Simulation summary

formula, space group, theory, result
NiCo(PO4)2, P2_1/m, r2SCAN+U shifted to the HSE06 gap, refractive index at 589 nm at 12° to the c axis 2.98; b-axis refractive index at 589 nm 1.48; principal refractive index at 589 nm (11° from a) 2.31
Na2CeNiF8, P-1, r2SCAN+U shifted to the HSE06 gap, index of refraction at 32° to the b-axis for a wavelength of 589 nm 1.57; principal refractive index at 589 nm (24° from a) 1.59; refractive index at 589 nm at 26° to the c axis 1.67